First-principles data

| compound | symmetry | system | theory | remark | result | experimental value |
|---|---|---|---|---|---|---|
| LiNdSe2 | R-3m | - | r2SCAN | without LO-TO splitting | highest-frequency Γ mode without LO–TO splitting 238 cm^-1 | - |
| orthorhombic iron disulfide | - | -1.2% axial strain in the [010] direction | r2SCAN | - | hole effective mass (harmonic mean over directions) 0.741 m0; E_strained − E_unstrained 2.671 meV atom⁻¹; longitudinal stress in uniaxial tension (+) or compression (−) -5.151 GPa | - |
| tetragonal Ag2TlFeS4 | #82 | - | r2SCAN | - | magnetic moment per atom 0.61 μ_B/atom | - |
| orthorhombic Nb2O5 (niobium pentoxide) | #55 | - | r2SCAN | - | density ρ 3.677 g/cm³; unit-cell parameter c 3.543 Å; ⟨d⟩ from the Nb site to its 5 NNs 1.928 Å | Nb2O5 (phase not stated): density = 4.47 g/cm³ (theoretical (fully dense)) |